Computed values

binary-encounter-Bethe (BEB) theory on G0W0 levels//ωB97X-D3(BJ) predicts that gaseous MnF3 (name: manganese trifluoride) (remark: not checked against measurements) has a total cross section for ionization by electron impact at 200 eV of 6.49 Å², a total cross section for ionization by electron impact at 500 eV of 4.43 Å² and a total cross section for ionization by electron impact at 1000 eV of 2.87 Å². binary-encounter-Bethe (BEB) theory on G0W0 levels//ωB97X-D3(BJ) predicts that gaseous TeF4 (name: tellurium tetrafluoride) (remark: not checked against measurements) has a total cross section for ionization by electron impact at 200 eV of 7.55 Å², a total cross section for ionization by electron impact at 500 eV of 4.94 Å² and a total cross section for ionization by electron impact at 1000 eV of 3.13 Å². binary-encounter-Bethe (BEB) theory on G0W0 levels//ωB97X-D3(BJ) predicts that gaseous Ta(CF3)F4 (name: tetrafluoro(trifluoromethyl)tantalum) (remark: not checked against measurements) has a total cross section for ionization by electron impact at 200 eV of 12.2 Å², a total cross section for ionization by electron impact at 500 eV of 8.18 Å² and a total cross section for ionization by electron impact at 1000 eV of 5.24 Å². binary-encounter-Bethe (BEB) theory on Hartree-Fock orbitals with an ωB97M-V threshold predicts that gaseous Co(NMe2) (name: (dimethylamido)cobalt) (remark: not checked against measurements; its ionization threshold is unsure; a ground state's spin is unsure; spin-contaminated) has a total cross section for ionization by electron impact at 200 eV of 10.0 Å², a total cross section for ionization by electron impact at 500 eV of 6.28 Å² and a total cross section for ionization by electron impact at 1000 eV of 3.94 Å². binary-encounter-Bethe (BEB) theory on G0W0 levels//ωB97X-D3(BJ) gives gaseous ZrF4(NH3) (name: amminetetrafluorozirconium) (remark: not checked against measurements) a total cross section for ionization by electron impact at 200 eV of 10.4 Å², a total cross section for ionization by electron impact at 500 eV of 6.75 Å² and a total cross section for ionization by electron impact at 1000 eV of 4.26 Å². binary-encounter-Bethe (BEB) theory on G0W0 levels//ωB97X-D3(BJ) predicts that gaseous NHF (name: fluorohydridonitrogen) (remark: not checked against measurements) has a total cross section for ionization by electron impact at 200 eV of 2.99 Å², a total cross section for ionization by electron impact at 500 eV of 1.93 Å² and a total cross section for ionization by electron impact at 1000 eV of 1.22 Å².